DFT results

r2SCAN+rVV10 predicts that the reaction O-H* + MoCl5 → O-MoCl4* + HCl at a full inhibitor layer of ethanol (bound by EtOH + OH* → C2H5O* + H2O; 5.9 per nm²) on amorphous HfO2 with 6.7 OH per 100 Å² of surface (cell footprint 1.19 nm²) (remark: not checked against measurements; from a constrained structure, not a true saddle; one patch of a glass that a learned potential made) has a ΔE‡ relative to the separated reactants of 0.19 eV, a transition-state energy relative to the adsorbed state of 0.88 eV and a transition-state energy difference between the inhibited and uninhibited surfaces (inhibited − uninhibited, each at its best site) of 2.13 eV.
r2SCAN on HSE06 geometries gives As on Si's site in β-Si3N4 (P63/m) (charge 0, spin 1/2, about Cs symmetry, nucleus: N with 2 Si at 1.75 Å and 1 As at 1.85 Å, 1.85 Å from the atom with the most spin) (remark: this charge is never the stable one; in a test radical the isotropic part was over 25% off the all-electron value) an isotropic ¹⁴N hfcc of 9.02 MHz and a ¹⁴N dipolar HFCC A_dip (A∥ = A_iso + 2A_dip) of 1.55 MHz.
optB88-vdW//rev-vdW-DF2 gives the reaction Ir(EtCp)* + H* → Ir* + EtCpH* on Al/Ir-terminated IrAl(110) (EtCpH: 1-ethylcyclopentadiene) (remark: the same calculation in rev-vdW-DF2 missed its lab check; a much lower path may exist; DFT didn't follow the whole path) a barrier height from the separately adsorbed reactants of 2.12 eV.
DFT-r2SCAN gives O at the coincidence interface of Cu(111) with O-terminated α-quartz SiO2(0001) (solute occupying an Cu site 1.4 Å from the interface plane, one per 0.66 nm², surface cells matched 4:1, rotated by 0°, SiO2 strained 2.8% and 2.8%) (remark: not checked against measurements; an idealized interface, with no sites tried inside the SiO2) a segregation energy relative to an interstitial site in bulk Cu (negative = favorable segregation) of -0.88 eV.
PBE0-D3(BJ)//ωB97X-D3(BJ) predicts that the gas-phase ion-pair formation e⁻ + Hacac → CH3CCHC(O)CH3⁺ + OH⁻ + e⁻ (parent molecule: acetylacetone (enol)) (remark: not checked against measurements) has an Eth (thermochemical, 0 K) of 11.03 eV.
r2SCAN+rVV10 predicts that CF2 adsorbate on a substrate-free WSe2 monolayer (molecularly adsorbed at 0.66 per nm²) has a Bader charge on the adsorbate (net, positive for electron loss) of -0.04 e and an E_vac(after adsorption) − E_vac(before adsorption) of -0.04 eV.
LAK + Boltzmann transport with a constant mean free path predicts that HfNiP (Pnma) (geometry optimized at the r²SCAN level, axis convention b < a < c) (remark: the same calculation in r2SCAN missed its lab check; a component's sign depends on the scattering that is assumed) has a low-field Hall coefficient R0 for H ∥ a at T = 295 K of 2.54 ×10⁻¹⁰ m³/C, a low-field Hall coefficient R0 for H ∥ b at T = 295 K of 0.861 ×10⁻¹⁰ m³/C, a low-field ordinary RH (295 K, H ∥ c) of 2.99 ×10⁻¹⁰ m³/C and an ordinary Hall effect (OHE) coefficient averaged over orientations at 295 K (weak field, negative for electrons) of 2.13 ×10⁻¹⁰ m³/C.
RPBE//r2SCAN+rVV10 gives the reaction SiH2Cl* → SiH2* + Cl* (decomposition of an adsorbed fragment; the group's Cl moves to a surface Ge atom that is three or more bonds from its site, and its Si atom bonds to a surface Ge atom that is two bonds from its site) at the two atoms of one dimer (Ge-SiH2Cl and Sn-Cl) on otherwise adsorbate-free Ge(001)-(2×1) (cell cross-section 2.56 nm² parallel to the surface) (remark: r2SCAN+rVV10 missed its lab check on barriers; a higher saddle may lie on the way; a lower path may exist; a state with two lone dangling bonds may have a lower, spin-polarized form; other bonds change too) an Ea of 1.35 eV and a reverse activation energy of 0.52 eV.
r2SCAN+rVV10//rev-vdW-DF2 predicts that the loss of one H atom from adsorbed NHN to the Ir(111) surface, leaving N2* and H* (remark: not checked against measurements) has a reaction energy with each species adsorbed separately of -1.08 eV.
r2SCAN+rVV10 predicts that wurtzite ZnO alloyed with Cd at 25% of the cation sites ((0001) epitaxial film, -2% biaxial strain, alloy modeled by one Zn36Cd12O48 SQS) has a CN_eff(Zn) of 4.0, a mean interatomic distance from Zn to its bonded neighbors of 1.961 Å, a CN_eff(Cd) of 4.0, a mean interatomic distance from Cd to its bonded neighbors of 2.165 Å, a CN_eff(O) of 3.8 and a mean interatomic distance from O to its bonded neighbors of 1.992 Å.
optB86b-vdW gives 2L H-MoTe2 (parallel, AbA BcB) (compressed along the stacking direction at 1 GPa, stacking written bottom first, anions in caps) (remark: not checked against measurements) a potential step (top vacuum minus bottom vacuum) of -71.3 mV, an interlayer C-mode frequency (rigid-layer approximation) of 19.1 cm⁻¹, a rigid-layer breathing mode frequency of 29.6 cm⁻¹, an energy splitting of the two highest occupied bands at K of 85 meV and a mean on-site electrostatic potential of the top layer with respect to that of the bottom layer of -67.0 mV.
RPBE//rev-vdW-DF2 predicts that the reaction Ti(N(CH3)2)2* → Ti(CH3NCH2)(N(CH3)2)* + H* on Si/Ti-terminated C54-TiSi2(131) (axes a < b < c) (remark: this method puts whole depositions too far uphill) has a reaction energy with each species adsorbed separately of 0.21 eV.
LAK gives A15 Mo3Si (Pm-3n) (r2SCAN structure) an areal ballistic conductance for transport normal to the (001) plane of 0.818 ×10¹⁵ S/m², an areal ballistic conductance for transport normal to the (110) plane of 0.773 ×10¹⁵ S/m² and an areal ballistic conductance for transport normal to the (111) plane of 0.772 ×10¹⁵ S/m².
scalar-relativistic ωB97M-V predicts that an isolated pair of neutral Y and Nb atoms (lowest electronic state found, classical scattering by the repulsive part of the potential, by centre-of-mass energy) (remark: not checked against measurements) has a σm at 100 eV of 4.76 Å², a σm at 300 eV of 3.07 Å², a σm at 1000 eV of 1.68 Å² and a σm at 3000 eV of 0.868 Å².
HSE06 on r2SCAN+rVV10 geometries gives a free-standing (111) film of 2 cation layers cut from polar orthorhombic (Pca21) Hf0.5Zr0.5O2 (polar axis c, Hf and Zr in alternate planes, with 1 × (F⁻ added on the positive face and O replaced by F on the negative face) per 45 Å² cell) (remark: not checked against measurements; the k-mesh can miss a band edge) a bulk-referenced electron affinity (positive polarization face) of 2.88 eV and an EA (bulk band edge, negative polar face) of 2.29 eV.
transition-state theory on r2SCAN+rVV10 predicts that the reaction Se-Se + HF → Se-F + H-Se of one molecule with one Se-Se bond in GeSe2 (amorphous) (at one 2.31 Å bond picked as typical, with the attacked Se bonded to 1 Se and 1 Ge, and the leaving Se to 1 Se and 1 Ge at an angle of 100° to the bond) (remark: not checked against measurements; a learned potential made the glass; the attacked bond doesn't fully break; no tunnelling or back reaction) has a log10 of the pre-exponential factor in s⁻¹ at 25 °C, including the zero-point contribution of 13.2, a log₁₀ k (k in s⁻¹, from the reactant complex, 400 °C) of -4.0, a log10 of the reaction rate per bond in s⁻¹ at 400 °C, in equilibrium with the gas at 1 bar of -7.1, a log10 of the pre-exponential factor in s⁻¹ at 400 °C, including the zero-point contribution of 12.4, a log₁₀ k (k in s⁻¹, from the reactant complex, 900 °C) of 2.7 and a log10 of the reaction rate per bond in s⁻¹ at 900 °C, in equilibrium with the gas at 1 bar of -1.3.
RPBE//rev-vdW-DF2 gives the reaction Ru(tmm)(CO)* → Ru(tmm)* + CO* on Al-terminated RuAl(100) (tmm: trimethylenemethane) a forward activation barrier from the adsorbed reactant of 1.60 eV.
r2SCAN-D4//ωB97X-D3(BJ) predicts that the gas-phase dissociative electron attachment e⁻ + tBuBr → CH3CBr(CH2)CH3⁻ (as loosely held pieces) + H (parent molecule: tert-butyl bromide) (remark: not checked against measurements) has an Eth (thermochemical, 0 K) of 0.88 eV.
DFT-HSE06 predicts that Ge dangling bond with two Ge and one O back bonds near the Ge(001)/GeO2 interface (0.9 Å into the Ge from interface 1, total charge +1, reaction: Ge-H + H on an anion → bare Ge + H2) (remark: one path at one site in one model; the reactants have a lower arrangement; not checked against measurements) has an initial-state energy relative to the isolated neutral dangling bond, gas-phase H2 and a hole at the Ge valence-band maximum of -0.51 eV.
RPBE on r2SCAN geometries predicts that shear displacement of 1/6[11-2] across the (111) slip plane in Ag (Fm-3m) (next to a pre-existing ISF, as in twin formation) (remark: not checked against measurements) has a γus (normal relaxation only, referenced to perfect crystal) of 90.0 mJ/m² and a generalized stacking fault energy (GSFE) at the end of the slip path, referenced to the perfect crystal, relaxed only normal to the fault plane of 14.7 mJ/m².
r2SCAN+SOC predicts that CsRh2As2 (I4/mmm) (cell and coordinates from the r²SCAN meta-GGA) has an areal ballistic conductance for transport normal to the (001) plane of 0.0943 ×10¹⁵ S/m², an areal ballistic conductance for transport normal to the (100) plane of 0.339 ×10¹⁵ S/m², an areal ballistic conductance for transport normal to the (110) plane of 0.330 ×10¹⁵ S/m², an areal ballistic conductance for transport normal to the (101) plane of 0.328 ×10¹⁵ S/m² and an areal ballistic conductance for transport normal to the (111) plane of 0.325 ×10¹⁵ S/m².
transition-state theory on rev-vdW-DF2//r2SCAN+rVV10 gives the reaction HfCl4 → HfCl3* + Cl* at a full inhibitor layer of butylphosphonic acid (bound by BuPO3H2 → PC4H10O3* + ½ H2; 5.9 per nm²), less one molecule per cell, on Mo (110), bare (cell footprint 1.54 nm², gas pressure set to 10 Pa) (remark: not checked against measurements; a lower path may exist; an unconfirmed saddle; the product can fall back, so it assumes a further step that takes 1 s; the reference layer relaxed to a lower form; the top may be a constrained point on the way into the layer; with estimated vibrations) a base-10 logarithm of the per-site net rate in s⁻¹ at 150 °C, assuming no competing reactions of -31.5, a base-10 logarithm of the per-site net rate in s⁻¹ at 250 °C, assuming no competing reactions of -28.1 and a base-10 logarithm of the per-site net rate in s⁻¹ at 350 °C, assuming no competing reactions of -25.7.
DFT-PBEsol gives a 3-atom indium nucleus on the clean GaN(10-10) surface (most stable structure located, not reacted with the substrate) (remark: the same calculation in r2SCAN+rVV10 missed its lab check) an Eb = [n E_adatom/slab − E_cluster/slab − (n − 1) E_slab]/n of 0.33 eV, a detachment energy of one atom to an isolated adatom of 0.59 eV and a per-atom atomisation energy of the adsorbed cluster into gas-phase atoms, leaving the clean slab of 2.47 eV.
r2SCAN ΔSCF on r2SCAN+rVV10 geometries gives a Cl atom (bonded to Zn; accepting 2 H bonds from O) of intact adsorbed ZnCl2 on amorphous InGaZnO4 with 6.9 OH per nm² (coverage 0.86 per nm²) (remark: not checked against measurements; one small patch, and a learned potential made the glass; the surface is metastable, as it has a lower form; a bond of the surface opens) a Cl 2p3/2 core-level shift with respect to Zn-bound Cl in gaseous ZnCl2 of -2.40 eV, an initial-state contribution to the Cl 2p3/2 core-level shift relative to Cl bonded to Zn in gas-phase ZnCl2 of -0.99 eV and a screening term in ΔEB(Cl 2p3/2) relative to Zn-bound Cl in ZnCl2(g) of -1.41 eV.